DFT results

We ran r2SCAN on HSE06 geometries on N on C's site next to S on C's site in 4H-SiC (space group P63mc) (4H polytype, charge 0, spin 1/2, on the hexagonal site of C and the quasi-cubic site of C, about Cs symmetry, nucleus: C with 4 Si at 1.84 to 1.89 Å, 1.84 Å from the atom with the most spin) (remark: probably depends on the cell's size) and found that its spin density integrated over the atom's Voronoi cell is 0.031 electrons.

When a defect pair of a substitutional B impurity at the Si site and a Si antisite on the Hf site in hafnium silicate (space group No. 141) (charge -2, spin 1/2, about Cs symmetry, nucleus: O with 1 Si at 1.63 Å and 2 Hf at 2.08 to 2.34 Å, 4.71 Å from the atom with the most spin) is calculated with HSE, the isotropic hyperfine parameter a for ¹⁷O is -8.32 MHz, the axial component of the ¹⁷O hyperfine tensor, (A∥ − A$_{iso}$)/2 is -1.04 MHz, the electric quadrupole interaction constant eQV_zz/h of O-17 is -2.90 MHz, the electric field gradient asymmetry parameter is 0.66, the spin density integrated over the atom's Voronoi cell is 0.006 electrons and the integrated s spin density inside the atomic PAW sphere is 0.001 electrons.

We ran RPBE//r2SCAN+rVV10 on the etch step *OH + *OH → *O + H2O(g) (H2O forming from OH and a neighbouring OH; once the site has reacted with 2 HCl) on bare monoclinic ZrO2(-111) (1.33 nm² cell) (remark: not checked against measurements; the initial surface may have a lower form) and found that its activation energy is 1.51 eV and its transition-state energy relative to the adsorbed products is 0.77 eV.

When C–O bond scission in CO* to give C* and O* on Mo(110) at a precoverage of 8.9 Cl/nm² (A = 1.12 nm²) is calculated with harmonic transition-state theory on r2SCAN+rVV10//rev-vdW-DF2 (remark: the same calculation in rev-vdW-DF2 missed its lab check on clean surfaces' barriers; the barrier may be too high, as the path starts above the reactants' lowest state; any barrier to entering the layer is left out), the log10(reaction probability per collision from the gas) at 300 °C, site blocking by the layer ignored is -5.3.